| Formula | Space group | System | Functional | Result |
|---|---|---|---|---|
| RbLi3In4H4 | #6 | - | DFT (PBEsol) | avg. 1NN shell distance (In site) 1.860 angstrom |
| RuOCl2 | #71 | at 6 GPa | rVV10 | electronic density of states near the Fermi level (within about 0.2 eV) 0.260 states/eV per atom; mean Fermi speed 6.829 10⁵ m/s |
| SrAg4Sn | #216 | - | DFT (PBEsol) | formation energy per atom -0.26 eV atom⁻¹ |
| LiCN | #9 | at 0.5 GPa | DD-r2SCANH | calculated Eg^dir 9.582 eV |